Simulation summary

Within PBEsol, the (001) face of lead cadmium telluride Pb2CdTe3 in Immm (6.6 Å slab) is found to have a γ_surf of 0.53 J/m2.
Within r2SCAN+rVV10, Cr2Al3 intermetallic in P4_132 is found to have a volume per atom of 13.4 Å³/atom.